Simulation summary

formula; symmetry; case; theory; ∫(ρ↑ − ρ↓) dV over the atom's Voronoi cell [electrons]
diamond cubic silicon; Fd3̄m; interstitial Al, charge +2, spin 1/2, about Td symmetry, nucleus: Si with 4 Si at 2.35 to 2.36 Å, 4.54 Å from the atom with the most spin, mean of 12 alike; r2SCAN on HSE06 geometries; 0.009
4H-SiC; P63mc; Fe on Si's site, 4H polytype, charge -1, spin 5/2, on the hexagonal site of Si, about C3v symmetry, nucleus: Si with 4 C at 1.85 to 1.89 Å, 3.09 Å from the atom with the most spin, mean of 3 alike; PBEsol on HSE06 geometries; 0.030